DFT results

breakdown of Si(CH<sub>3</sub>)<sub>3</sub> already adsorbed on platinum (111) into Si(CH<sub>3</sub>)<sub>2</sub>* and CH<sub>3</sub>* by rev-vdW-DF2 → silicon-carbon distance in the activated complex (bond being broken) 2.04 Å, TS imaginary mode frequency with a frozen slab (absolute value) 107 cm^-1, net Bader charge of the adsorbate at the transition state 0.73 e, ZPE(TS) − ZPE(reactant state) -0.04 eV
the reaction SiCl2(CH3)2* → SiCl2CH3* + CH3* on Cu(111) by rev-vdW-DF2 → silicon-carbon distance in the activated complex (bond being broken) 2.89 Å, TS imaginary mode frequency with a frozen slab (absolute value) 128 cm^-1, net Bader charge of the adsorbate at the transition state -0.36 e, ZPE(TS) − ZPE(reactant state) -0.10 eV